Computed values

DFT (r2SCAN) predicts that Th3Rh7Be2 (Cmmm) has a computed VBM–CBM gap of 0.00 eV.
DFT (r2SCAN) predicts that La4Au (I4/m) has an average formation energy E_f for a vacancy set of 0.76 eV.
DFT (r2SCAN) gives the (11-20) surface of Fe5Co2 (R-3m) an Ead (intact NH3, r2SCAN) of -0.82 eV.
DFT (r2SCAN) predicts that a neutral Rh vacancy in Nb6FeRh (Pm-3) (Rh-rich) has a formation enthalpy of 4.87 eV.